Computed values

the aqueous oxidation of the Si-H bond of Si(SiH3)F2-H (a cluster model of silicon) by H2O2 with HCl, 3 further explicit waters, etchant at 1 mol/L, its parts already together, multistep oxidation
functional: ωB97M-V/C-PCM//B3LYP-D4
remark: this method missed its lab check
free energy of activation ΔG_act (25 °C, max. rise from reactants or any prior minimum): 109.7 kJ mol⁻¹
log10 of the pseudo-first-order Eyring rate constant per bond in s⁻¹ at 25 °C and 1 mol/L preassociated etchant: -6.4

aqueous-phase hydrolysis of the Ta-O linkage by H₃O⁺ in the TaO(OH)₂-OTaO(OH)₂ cluster representing Ta₂O₅, 4 further explicit waters, etchant at 1 mol/L, hydrolysis
functional: ωB97M-V/C-PCM//B3LYP-D4
remark: this method missed its lab check; the metal has fewer neighbors than in many solids, so may react far more easily than its film; the metal may hold too few waters; ωB97M-V's barriers on metals are below measured ones; forms with a further bridge, which can be much lower, were left out
free energy of activation ΔG_act (25 °C, max. rise from reactants or any prior minimum): 86.1 kJ mol⁻¹
log10 of the pseudo-first-order Eyring rate constant per bond in s⁻¹ at 25 °C and 1 mol/L etchant: -2.3

the aqueous cleavage of the Si-N bond of Si(OH)3-N(CH3)SiH3 (a cluster model of SiCN) by HF, 3 further explicit waters, etchant at 1 mol/L, associative path
functional: ωB97M-V/SMD//B3LYP-D4
remark: this method missed its lab check; ωB97M-V's Si-N barriers are far below those from measured etch rates
free energy of activation ΔG_act (25 °C, max. rise from reactants or any prior minimum): 36.5 kJ mol⁻¹
log10 of the pseudo-first-order Eyring rate constant per bond in s⁻¹ at 25 °C and 1 mol/L etchant: 6.4
Eyring log(k2/M⁻¹ s⁻¹) per bond at 25 °C and infinite dilution: 6.4

the aqueous cleavage of the Ti-O bond of Ti(OH)3-OTi(OH)3 (a cluster model of TiO2) by HF2⁻, no further explicit waters, etchant at 1 mol/L, a path on which the metal first binds the new group
functional: ωB97M-V/C-PCM//B3LYP-D4
remark: this method missed its lab check; the metal has fewer neighbors than in many solids, so may react far more easily than its film; the metal may hold too few waters; with so few waters the barrier may be far off; ωB97M-V's barriers on metals are below measured ones; forms with a further bridge, which can be much lower, were left out
free energy of activation ΔG_act (25 °C, max. rise from reactants or any prior minimum): 51.8 kJ mol⁻¹
log10 of the pseudo-first-order Eyring rate constant per bond in s⁻¹ at 25 °C and 1 mol/L etchant: 3.7

the aqueous cleavage of the Si-O bond of Si(OH)3-OSi(OH)2F (a cluster model of SiO2) by water (helped by H3PO4), 3 further explicit waters, etchant at 1 mol/L, associative path
functional: LC-ωPBE-D3(BJ)/SMD//B3LYP-D4
remark: this method missed its lab check
free energy of activation ΔG_act (25 °C, max. rise from reactants or any prior minimum): 64.9 kJ mol⁻¹
log10 of the pseudo-first-order Eyring rate constant per bond in s⁻¹ at 25 °C and 1 mol/L etchant: 1.4

the aqueous cleavage of the Si-O bond of SiF3-OZr(OH)3 (a cluster model of a silicate of Zr) by water, 3 further explicit waters, in pure water, associative path
functional: ωB97M-V/SMD//B3LYP-D4
remark: this method missed its lab check; the metal has fewer neighbors than in many solids, so may react far more easily than its film; the metal may hold too few waters; forms with a further bridge, which can be much lower, were left out
free energy of activation ΔG_act (25 °C, max. rise from reactants or any prior minimum): 48.7 kJ mol⁻¹
lg(k/s⁻¹) per bond from Eyring theory in pure H2O at 25 °C: 4.3

aqueous cleavage of the Si-O bond of Si(OSiH3)2(CH3)-OSiH3 (a cluster model of a low-k organosilicate) by water (helped by F⁻), 3 further explicit waters, etchant at 1 mol/L, associative path
functional: r²SCAN-D4/SMD//B3LYP-D4
remark: this method missed its lab check
free energy of activation ΔG_act (25 °C, max. rise from reactants or any prior minimum): 80.7 kJ mol⁻¹
log10 of the pseudo-first-order Eyring rate constant per bond in s⁻¹ at 25 °C and 1 mol/L etchant: -1.3

aqueous oxidation of the Si-Sb bond of SiH2(OH)-SbH2 (a cluster model of antimony-doped silicon) by peracetic acid with HF, 3 further explicit waters, etchant at 1 mol/L, its parts already together, an alternative to the lowest path found, multistep oxidation
functional: ωB97M-V/SMD//B3LYP-D4
remark: this method missed its lab check; rough, as a constrained structure stands in for a saddle
free energy of activation ΔG_act (25 °C, max. rise from reactants or any prior minimum): 84.9 kJ mol⁻¹

the aqueous cleavage of the Si-O bond of Si(OSiH3)(CH3)2-OSiH3 (a cluster model of a low-k organosilicate) by HF with H3PO4, 3 further explicit waters, etchant at 1 mol/L, its parts already together, associative path
functional: ωB97M-V/SMD//B3LYP-D4
remark: this method missed its lab check
free energy of activation ΔG_act (25 °C, max. rise from reactants or any prior minimum): 83.8 kJ mol⁻¹
log10 of the pseudo-first-order Eyring rate constant per bond in s⁻¹ at 25 °C and 1 mol/L preassociated etchant: -1.9

aqueous-phase H₃PO₄ attack that cleaves the Y–O bond of the Y-silicate model cluster Y(OH)₂(H₂O)-OSi(OH)₃, 3 further explicit waters, etchant at 1 mol/L, a path on which the metal first binds the new group
functional: r²SCAN-D4/SMD//B3LYP-D4
remark: this method missed its lab check; the metal has fewer neighbors than in many solids, so may react far more easily than its film; the metal may hold too few waters; ωB97M-V's barriers on metals are below measured ones; forms with a further bridge, which can be much lower, were left out
free energy of activation ΔG_act (25 °C, max. rise from reactants or any prior minimum): 39.4 kJ mol⁻¹
log10 of the pseudo-first-order Eyring rate constant per bond in s⁻¹ at 25 °C and 1 mol/L etchant: 5.9

cleavage of the Si-H bond of SiH(GeH₃)₂-H (a cluster model of SiGe) by OH⁻ with N(CH₃)₄⁺ in aqueous solution, 3 further explicit waters, etchant at 1 mol/L, its parts already together, associative path
functional: r²SCAN-D4/SMD//B3LYP-D4
remark: this method missed its lab check; rough, as its top isn't a saddle
free energy of activation ΔG_act (25 °C, max. rise from reactants or any prior minimum): 65.3 kJ mol⁻¹
log10 of the pseudo-first-order Eyring rate constant per bond in s⁻¹ at 25 °C and 1 mol/L preassociated etchant: 1.4

the aqueous cleavage of the Si-O bond of Si(OH)2F-OSiH3 (a cluster model of SiO2) by OH⁻, 4 further explicit waters, etchant at 1 mol/L, associative path
functional: PBE0-D3(BJ)/SMD//B3LYP-D4
remark: this method missed its lab check
free energy of activation ΔG_act (25 °C, max. rise from reactants or any prior minimum): 63.0 kJ mol⁻¹
log10 of the pseudo-first-order Eyring rate constant per bond in s⁻¹ at 25 °C and 1 mol/L etchant: 1.7